NiCoF4 in I41md / r²SCAN+U / E_form: -2.34 eV/atom
SrAgSeF in P4/nmm, No. 129 / DFT-r2SCAN / E_form: -2.26 eV/atom
Lu-Pa-Ir compound LuPaIr2 in C2/m, No. 12 / DFT-PBEsol / E_form: -0.89 eV/atom
Th-Pt-Pb compound ThPtPb in F-43m, No. 216 / DFT-r2SCAN / E_form: -1.03 eV/atom
LiMo2O4 (lithium molybdenum oxide) in P2_1, No. 4 / r²SCAN+U / E_form: -2.04 eV/atom
SbIBr2Cl8 in P-1, No. 2 / r²SCAN+D4 / E_form: -0.50 eV/atom
Sr2Fe3O6Cl in P2_1, No. 4 / DFT-r2SCAN / E_form: -2.21 eV/atom
Ra2BiO3I in P4/nmm, No. 129 / r²SCAN+rVV10 / E_form: -2.16 eV/atom
Mn2TiO6 in P42/mnm / r²SCAN+U / E_form: -2.31 eV/atom
Cs2KIrO6 in Fm-3m / DFT-r2SCAN / E_form: -1.15 eV/atom
Sc4(SO3)(SO4)5 in P1, No. 1 / DFT-r2SCAN / E_form: -2.22 eV/atom
Li2GeO3 in Cmc2_1, No. 36 / DFT-r2SCAN / E_form: -2.13 eV/atom
rutile MnF2 in P42/mnm / r²SCAN+U / E_form: -2.95 eV/atom; vs experiment: formation enthalpy -190 kcal/mol (298 K)
Cr3Si-type Nb3Rh / DFT-r2SCAN / E_form: -0.32 eV/atom
wadeite (K2ZrSi3O9) / DFT-r2SCAN / E_form: -3.06 eV/atom; vs experiment: formation enthalpy -4569.9 kJ/mol (wadeite, 298 K, drop-solution calorimetry)
Ta2O3 (tantalum oxide) in R-3, No. 148 / DFT-r2SCAN / E_form: -2.60 eV/atom